According to r2SCAN+rVV10, Au$_{3}$F$_{8}$ (P2$_{1}$/c, No. 14) (remark: the magnetic order is undecided) has a maximum local magnetic moment of 0.57 μ_B, a volume magnetization μ$_{0M}$ of 0.08 T and an energy gain of the FM state over the most stable alternative spin configuration of 0.0 meV per magnetic atom. At the r2SCAN level, a (221)-oriented surface of BaCu$_{3}$Si$_{2}$ (Cmcm, No. 63) shows a vacuum work function of 3.17 eV. According to the study of doping limits (r2SCAN, against HSE06's band edges), La$_{2}$ZnO$_{4}$ (Pnma, No. 62) has an n-type pinning energy below the CBM of 0.92 eV and a p-type pinning level E$_{pin}$ − E$_{VBM}$ of 1.10 eV. In the lab, Mg3N2 (anti-bixbyite, Ia-3) shows a band gap of 2.8 eV. According to HSE06, Mg3N2 (Pmma) has a theoretical direct gap E$_{g}$^dir of 2.42 eV. When Ca3Ti2O7 (Cmc21) is measured, the density is 3.75 g/cm³ (annealed at 1200 C). According to r2SCAN+rVV10, layered perovskite Ca$_{3}$Ti$_{2}$O$_{7}$ has a ρ of 3.84 g/cm³, an energy above the convex hull of competing phases of 12 meV per atom and a cohesive energy E$_{c}$ of 6.50 eV per atom. At the r2SCAN level, Sc$_{3}$CuSi$_{2}$ (Pnma, No. 62) shows an average volume per atom of 18.4 Å³ per atom. At the HSE06 level, ZnBe$_{3}$Te$_{4}$ (P-43m, No. 215) shows a theoretical bandgap of 2.70 eV. At the r2SCAN level, the neutral platinum vacancy (V$_{\mathrm{Pt}}$) in RbPt$_{2}$S$_{3}$ (R-3m, No. 166) shows a change in net spin moment caused by a single vacancy of 0.00 μ_B.